PBEsol + Landauer transport gives the bcc Mo Σ3 (112)[1-10] coherent twin boundary with Ag at the boundary (dopant on Mo site, 8.22 dopant atoms/nm²) (remark: the same calculation in r2SCAN missed its lab check on pure metals' clean boundaries; the solute changed the boundary's structure; may not be converged) a specific resistance added to the clean boundary's of 0.386 fΩ m², a specific resistance of 1.03 fΩ m², a mean electron reflection probability of 56.2 % and a Landauer conductance per area of 0.5435 ×10¹⁵ S/m². r2SCAN + Landauer transport predicts that B at the Σ5 [001] symmetric tilt grain boundary with (310) boundary plane in fcc Cu (at interstitial sites, 4.95 atoms nm⁻² of solute) (remark: this method missed its lab check on pure metals' clean boundaries; may not be converged) has a specific resistance added to the clean boundary's of 0.225 fΩ m², a specific resistance of 0.378 fΩ m², a mean electron reflection probability of 30.2 % and a Landauer conductance per area of 0.7986 ×10¹⁵ S/m². PBEsol + Landauer transport predicts that the H-doped (10-12)[1-210] symmetric tilt grain boundary in hcp Ru (at interstitial sites, 2.92 atoms nm⁻² of solute) (remark: the same calculation in r2SCAN missed its lab check on pure metals' clean boundaries) has a specific resistance added to the clean boundary's of -0.003 fΩ m², a specific resistance of 0.540 fΩ m², a mean electron reflection probability of 48.3 % and a Landauer conductance per area of 0.8940 ×10¹⁵ S/m².